Crystal, System, Theory, Remark, Ground-state partial charge on Ru from Bader analysis [e], "Ru Bader charge (core-hole state, incl. hole charge) [e]", Initial-state Ru 3d5/2 CLS range over like atoms (max − min) [eV]
bare Ru(0001), "surface Ru atom (bonded to 9 Ru, and to Ga of the adsorbate; level with the adsorbate-free surface's top heavy atom; one of 3 alike) beside reacted GaMe3 (split into CH3Ga (on Ru) and 2 × CH3 (on Ru)), coverage 0.99 per nm²", r2SCAN on r2SCAN+rVV10 geometries, other products may be lower, -0.17, -0.44, 0.07